Computed values

* SrZn(OH)4·H2O (P-1): r2SCAN non-SOC r2SCAN band gap 4.21 eV
* C13H11BrN2O (P-1): r2SCAN non-SOC r2SCAN band gap 2.76 eV
* AgCuI2 (Pmn21): r2SCAN non-SOC r2SCAN band gap 1.50 eV
* N2O11Zr7 (P1): r2SCAN non-SOC r2SCAN band gap 3.64 eV
* Ba3LaInSe6 (R-3c): r2SCAN non-SOC r2SCAN band gap 2.07 eV
* N4RbReTh (P21/m): r2SCAN non-SOC r2SCAN band gap 2.72 eV
* BaCaGa4O8 (Imm2): r2SCAN non-SOC r2SCAN band gap 3.85 eV
* Ba3Nb4O21Ti4 (C2/c): r2SCAN non-SOC r2SCAN band gap 2.53 eV
* Ag5Au3S4 (P1): r2SCAN non-SOC r2SCAN band gap 0.84 eV
* C20H42S2 (P-1): r2SCAN non-SOC r2SCAN band gap 4.70 eV
* LaTc3O12 (R3c): r2SCAN non-SOC r2SCAN band gap 3.85 eV
* KPdCl3 (C2/m): r2SCAN non-SOC r2SCAN band gap 1.66 eV
* K2NpO6Tl3 (C2/m): r2SCAN non-SOC r2SCAN band gap 0.86 eV
* CdF6Li2Zn (R3): r2SCAN non-SOC r2SCAN band gap 4.68 eV
* KBaCuH4 (P21/m): r2SCAN non-SOC r2SCAN band gap 2.34 eV
* AlGaSe2Te2Zn (P1): r2SCAN non-SOC r2SCAN band gap 1.92 eV
* BaBiO6SbSr (F-43m): r2SCAN non-SOC r2SCAN band gap 2.23 eV
* NpRb5S6 (C2/m): r2SCAN non-SOC r2SCAN band gap 0.57 eV
* MgGe2Te3 (Immm): r2SCAN non-SOC r2SCAN band gap 0.31 eV
* FH5Mg3 (P2/m): r2SCAN non-SOC r2SCAN band gap 4.65 eV
* Br2ClCsCu (I4/mmm): r2SCAN non-SOC r2SCAN band gap 0.12 eV
* SScSe (P-1): r2SCAN non-SOC r2SCAN band gap 1.33 eV
* Cu2Fr2Te4Ti (C222): r2SCAN non-SOC r2SCAN band gap 1.18 eV
* C11H14N2O4S (P21): r2SCAN non-SOC r2SCAN band gap 3.29 eV
* InNS2Th (P4/nmm): r2SCAN non-SOC r2SCAN band gap 0.62 eV
* BiLi4O6Tl (C2): r2SCAN non-SOC r2SCAN band gap 1.87 eV
* CeF12Pd3Rb2 (R-3m): r2SCAN non-SOC r2SCAN band gap 1.33 eV
* Mg2N4NbSc (P2/m): r2SCAN non-SOC r2SCAN band gap 0.53 eV
* YbBeF4 (P21/c): r2SCAN non-SOC r2SCAN band gap 0.50 eV
* C14H14B2N2NiO8S4 (P-1): r2SCAN non-SOC r2SCAN band gap 0.97 eV
* Bi2LaLi3 (P-3m1): r2SCAN non-SOC r2SCAN band gap 0.42 eV
* Bi3RbS5 (Pnma): r2SCAN non-SOC r2SCAN band gap 1.73 eV